Simulation summary

At the HSE06 ΔSCF on r²SCAN geometries level, an interstitial H atom paired with substitutional Si on the Ga site in gallium monoarsenide (GaAs) (charge 0, atom: As with 1 Si at 2.39 Å and 3 Ga at 2.46 to 2.47 Å, 2.4 Å from the defect) (remark: such values missed their lab check; one k-point can split like atoms by about 0.3 eV) shows a change in arsenic 3d binding energy from its perfect-crystal value of 0.15 eV.
At the HSE06 hybrid DFT level, Ti substituting for Hf near the a-HfO2/a-SiO2 interface (within a-HfO2, 0.4 Å beyond interface 2, first shell of 7 O) (remark: one site in one model; this method missed its lab check) shows an a_iso (47Ti, atom with the most spin, q = -2) of 23.4 MHz.
At the r²SCAN with semicore states level, an O atom (bonded to 1 In and 2 Ga at 1.85 to 2.20 Å) in InGaZnO4 (amorphous) (defect-free, melt-quenched sample 1) (remark: such values missed their lab check; a learned potential made the glass) shows a ¹⁷O quadrupolar coupling constant C_Q of 4.56 MHz.
According to r²SCAN+rVV10//rev-vdW-DF2, the reaction CH2CHC(O)CHC* + O* → CHCHC(O)CHC* + OH* on Ru(0001) (remark: the same calculation in rev-vdW-DF2 missed its lab check) has a barrier height from the separately adsorbed reactants of 1.83 eV.